Calculated properties

W4SiO12 in C2/c, no. 15, temperature: 300
functional: HSE06
remark: without scattering by spins, k-mesh untested
lattice thermal conductivity in its best direction at 300 K by the Boltzmann equation in HSE06: 2.51 W/(m K)
mean lattice thermal conductivity with one isotope of each element at 300 K by the Boltzmann equation in HSE06: 2.38 W/(m K)
lattice thermal conductivity along a at 300 K by the Boltzmann equation in HSE06: 2.44 W/(m K)
lattice thermal conductivity along b at 300 K by the Boltzmann equation in HSE06: 2.42 W/(m K)
lattice thermal conductivity along c at 300 K by the Boltzmann equation in HSE06: 2.19 W/(m K)